We ran r²SCAN+rVV10 on Cs3Pu2ZrSe6 (space group C2/m) and found that its average net Bader charge per Cs atom is 0.76 e, its average net Bader charge per Pu atom is 1.65 e, its average net Bader charge per Zr atom is 1.99 e and its average net Bader charge per Se atom is -1.26 e.

We ran r2SCAN on Ba2Pt4Sb3As (space group P-4m2) and found that its hyperbolic bandwidth is 0.00 eV and its average interband ε₂ between 800 and 2500 nm is 26.